Calculated properties

Ti5Si3 (pentatitanium trisilicide) in P6_3/mcm, No. 193, lithium impurity atoms dissolved, element-rich limits at μi = μi(pure element) or where a vacancy formation energy reaches zero, other compounds neglected; r2SCAN (remark: this method missed its lab check); equilibrium activation energy for diffusion by the Ti vacancy mechanism, relative to its most stable site (Ti-rich limit): 5.45 eV; Q (V_Ti mechanism, equilibrium, Si-rich, from the most stable site): 4.04 eV